Q: What does PBEsol+DMFT at 600 K, paramagnetic give for MnHfO3 [R3c] (double counting: following, kelvin: 600)?
A: The paramagnet's gap by DMFT is 4.6 eV, the paramagnet's largest lasting local moment along one axis by DMFT is 4.8 μB and the largest instantaneous local moment along one axis by DMFT is 4.85 μB.

Q: What does r2SCAN+rVV10 give for Li2PdF6 [C2/m]?
A: The formation energy is -2.27 eV per atom.

Q: What does the free ion's multiplets give for Eu2O2(SO4) [I-42m]?
A: The free f ion's effective moment at 300 K is 3.1 μB.

Q: What does r2SCAN give for YMgScSe4 [Imma]?
A: The formation energy is -1.90 eV per atom.

Q: What does r2SCAN+D4 give for CuLuSe2 [P21/c]?
A: The formation energy is -1.32 eV per atom.

Task: estimate the r2SCAN+U result for NaBaFe2O6 [R-3m].
Answer: largest atomic moment 3.85 μB, magnetisation 0.38 T and lead of parallel spins over the best other order -24 meV per magnetic atom

Q: What does PBE against the same structure give for Na2CrO4 [Fd-3m] (compare: structure)?
A: The energy in PBE above the lower structure in its try's report is 46 meV per atom.

Q: What does HSE06 give for Y2LuO4Br [Cmcm]?
A: The calculated band gap is 5.93 eV.

Q: What does r2SCAN+rVV10 give for Mo3N4S7Cl4 [P1]?
A: The density is 2.83 g/cm³, the energy above competing phases is 60 meV/atom and the cohesive energy is 4.18 eV/atom.

Task: estimate the PBE result for Pr2Co13B4 [P-6m2].
Answer: formation energy -0.20 eV per atom

Task: estimate the r2SCAN+U result for KFeF4 [Cmcm].
Answer: magnetic moment 0.00 μB per atom

Q: What does r2SCAN give for MoKF4 [Immm]?
A: The magnetic moment is 0.00 μB per atom.